| Crystal | Case | Functional | Remark | Result |
|---|---|---|---|---|
| gas-phase dissociation SiMe2(OEt)2⁺ → SiMe(OEt)2⁺ + CH3 | - | ωB97M-V//ωB97X-D3(BJ) | not checked against measurements | dissociation energy at 0 K 0.62 eV |
| amorphous multicomponent oxide with In, Ga and Zn cations in a mole ratio of 1:1:4 | Ga atom (neighbours O at 1.79, 1.83, 1.87 and 1.91 Å; nearest metal Ga at 3.05 Å), defect-free, quenched sample 2 | r2SCAN meta-GGA | not checked against measurements; a learned potential made the glass | initial-state gallium 1s core-electron binding energy minus its mean value in the film without defects 0.20 eV |